First-principles data

| crystal | method | remark | highest occupied eigenvalue relative to the bulk VBM [eV] | lowest unoccupied level relative to the bulk CBM [eV] |
|---|---|---|---|---|
| Σ11 (332)[1-10] symmetric tilt grain boundary in diamond-cubic Si | DFT (PBEsol) | from thin grains and few k-points, so it can be tenths of an eV off; may depend on the cell's size | -0.05 | -0.01 |